The initial uptake of MoO2Cl2 after the inhibitor butylphosphonic acid (100 Pa; a full layer wherever it stays) on pristine Mo(110) against a methylated amorphous SiO$_2$ model of SiOCH bearing 2.8 Si-CH$_3$ and 1.4 OH groups per nm² (precursor supplied at 10 Pa) was studied in transition-state theory on r²SCAN+rVV10 (no better than guessing on published processes) (remark: this method missed its lab check on sticking probabilities; first steps on ideal surfaces, not a film's selectivity; one patch of a glass that a learned potential made; the slab may have a lower form; this approach missed its lab check on selectivity; uptake on SiOCH is rough), where its lg of the substrate-to-substrate uptake rate ratio, Mo(110) divided by SiOCH, T = 250 °C equals -21.3.